zinc-blende cadmium telluride [F4̄3m], hydrogen interstitial, charge -1, C2v symmetry, local vibrational mode: the 2nd highest of 3 | r2SCAN | ν_harm: 889 cm^-1 | harmonic mode frequency ω (64-site supercell, Brillouin zone sampled at one point): 876 cm^-1 | harmonic LVM frequency ω after D-for-H substitution at the defect: 632 cm^-1
β-ZrF4(100), reaction Zr(hfac)3* + F* → Zr vacancy + ZrF(hfac)3(g) at a top Zr atom (originally bonded to 6 F), 1.54 nm² cell | HSE06-D3(BJ)//r2SCAN+rVV10 (remark: not checked against measurements; a state may be metastable; crowded by its periodic images) | desorption energy of the volatile etch product: 2.34 eV
P21/c monoclinic phase of HfO₂ with Lu dopants on 6.25% of cation sites and Ta co-dopants on 6.25%, zero stress, one Hf₂₈Lu₂Ta₂O₆₄ special quasirandom structure (SQS) | HSE06 (remark: not checked against measurements) | short lattice constant of the pseudocubic cell: 5.131 Å | middle pseudocubic lattice parameter: 5.177 Å | longest pseudocubic axis: 5.306 Å
cleavage of the Si–O bond in the Ti silicate model cluster Si(OH)₃-OTi(OH)₃ by aqueous H₃PO₄, associative alternative to the lowest reaction path identified, at 1 M etchant with 3 more explicit waters | ωB97M-V/C-PCM//B3LYP-D4 (remark: this method missed its lab check; the metal has fewer neighbors than in many solids, so may react far more easily than its film; the metal may hold too few waters; forms with a further bridge, which can be much lower, were left out) | largest free energy barrier at 25 °C measured from the reactants or any preceding minimum: 76.0 kJ mol⁻¹
SiI2 adsorbed on Co/Si-terminated CoSi(100) | RPBE//rev-vdW-DF2 (remark: the same calculation in rev-vdW-DF2 missed its lab check on binding energies; some starts fell apart, so it may be short-lived) | Gibbs adsorption energy within the harmonic approximation at 200 °C and 10 Pa: -1.03 eV | Gibbs adsorption energy within the harmonic approximation at 300 °C and 10 Pa: -0.76 eV | Gibbs adsorption energy within the harmonic approximation at 400 °C and 10 Pa: -0.49 eV
amorphous phase of In-Ga-Zn-O with 1:3:2 cation stoichiometry, Ga atom (neighbours O at 1.89, 1.90 and 1.91 Å; nearest metal Zn at 2.99 Å; 1.64 Å from the defect) with the most spin in its sphere at an O vacancy (charge +1; the missing O was bonded to 1 In, 1 Ga and 2 Zn; nearest metals Ga at 1.6 Å, Zn at 1.9 Å, Zn at 2.3 Å, In at 2.7 Å and Ga at 3.5 Å) | HSE06 on r2SCAN geometries (remark: a learned potential made the glass; this form is never the stable one in HSE06) | atomic s spin population ρs in the PAW sphere: 0.146 electrons | np↑ − np↓ within the atomic PAW sphere: 0.123 electrons | d-projected spin population within the atomic PAW sphere: 0.007 electrons
low-cristobalite SiO₂(101) (single-silanol coverage: 4.9 nm⁻²), band of the Si-O stretch of OH bonded to Si (mixed with the bend of OH bonded to Si; one mode per cell) at the reacting site after the step Hf-O-H* + SiH3(NiPr2) → Hf-O-SiH3* + HNiPr2 (earlier: HfCl4 binds at O-H and loses Cl as HCl, then H2O replaces the grafted group's Cl with OH, releasing HCl (three times)), cell area 1.6 nm² | PBEsol (remark: the product may have lower forms) | average bond length for the stretching mode: 1.621 Å
NbAl3 [I4/mmm], (112) surface, axes: 3.8 × 3.8 × 8.6 Å | r2SCAN+rVV10//rev-vdW-DF2 (remark: not checked against measurements) | γ_surf: 2.03 J m⁻²
electron-impact ion-pair formation from gas-phase SnH₂(NH₃) giving SnH(NH₃)⁺ and H⁻ | CCSD(T)//ωB97X-D3(BJ) (remark: not checked against measurements) | minimum energy thermochemically required for the reaction at 0 K: 8.15 eV
AlMe2Cl adsorbed on bare monoclinic HfO2(001), coverage 0.95 per nm², intact | ωB97M-V//r2SCAN+rVV10 (remark: not checked against measurements; counts from the monomer, though the vapour can be largely dimers; the surface is metastable, as it has a lower form; a bond of the surface opens) | adsorption energy, negative when adsorption is favourable: -3.39 eV
Si₂₇C₁₈O₄₅H₅₄ model of porous organosilicate glass (SiCOH) with two methyls for every three silicon atoms, one HCl molecule, at the transition state in the bottleneck of one cell, centered 3.06 Å from the nearest atom of the unperturbed glass, shortest contact H···H 2.10 Å | r2SCAN+rVV10 (remark: the glass is a bond-switching model; a lower path may be missing; the top is approximate, as no saddle converged) | Bader charge q_mol of the molecule: 0.00 e | molecular bond length: 1.282 Å | greatest distance moved by any atom of the glass: 0.29 Å | energy cost of deforming the glass: 0.02 eV
clean Mo(110), reaction SiH2Cl* → SiH2* + Cl* (further dissociation; following SiH2Cl2 → SiH2Cl* + Cl*; the grafted Si is bonded to three Mo of the surface), 1.12 nm² surface cell | r2SCAN+rVV10 (remark: not checked against measurements) | reaction energy, E(products) − E(reactants): -0.52 eV | ΔE to the best-site product found: -0.98 eV